We ran PET-OMAD-S (machine-learned potential) on CdHgSeTe (space group P3m1) and found that its shear modulus (Hill average) is 12.48 GPa, its Young's modulus (Hill average) is 34.19 GPa, its elastic constant C11 is 60.41 GPa, its elastic constant C12 is 37.64 GPa, its elastic constant C13 is 31.14 GPa and its elastic constant C33 is 73.82 GPa.
When Hf2Ag (space group I4/mmm, No. 139) is calculated with r2SCAN, the lowest optical phonon at the zone centre (negative if imaginary) is 106.9 cm⁻¹.
We ran PBEsol on rock-salt lanthanum monosulphide (remark: without LO-TO splitting) and found that its highest zone-center phonon frequency is 268 cm⁻¹.
When SrVAs2 (space group P21/c, No. 14) is calculated with r2SCAN, the density is 4.355 g/cm³, the mean distance to the nearest neighbour is 2.557 Å, the lattice constant a is 6.821 Å, the lattice constant b is 8.843 Å, the lattice constant c is 7.751 Å and the β of the conventional cell is 109.8 °.
When HfVO4 (space group Pc, No. 7) is calculated with PBE, the largest spin moment on one atom is 0.801 μB.
We ran GFN1-xTB (tight binding) on InAl2P3 (space group P3m1, No. 156) and found that its volume is 23 Å³ per atom.
We ran rev-vdW-DF2 on MoReS4 (space group P-3m1) and found that its calculated band gap is 0.0 eV.
When Ti5C2N3 (space group R-3m) is calculated with WC (remark: doubtful: it includes the strain energy of another functional's geometry), the formation energy is -1.6 eV per atom.